First-principles data

Formula	Space group	Case	Theory	Remark	Result
Sc2Na2SeTe3	C2	-	PBEsol	doubtful	hole effective mass (harmonic mean over directions) 1.036 m_0
Ba2ZrGeO6	Fm-3m	-	PBEsol	-	Debye temperature ΘD from the average sound velocity 547.0 K
IrCsS2	P-3m1	-	MS1	-	formation energy from the elements -0.6 eV per atom
ZrHf5Mg3	Cm	-	PET-OMAD-S (machine-learned potential)	-	mean atomic volume 22 Å^3/atom
AlMn2Ge	I4mm	uniaxially strained by -1% along [110]	r2SCAN	-	average Fermi velocity 2.125 10⁵ m/s; strain energy per atom 1.106 meV per atom; tension-positive uniaxial stress -2.630 GPa
magnesium germanium diphosphide	Pna21	-	vdW-DF-cx	-	formation energy from the elements -0.3 eV per atom
Fe2C	I4/mcm	-	PBEsol	-	wavenumber of the lowest-lying optical phonon at the Brillouin zone centre (negative if imaginary) 109.7 cm⁻¹
Nb2PdS4TeSe	Cm	-	HSE06+D3(BJ)	-	calculated band gap Eg 0.0 eV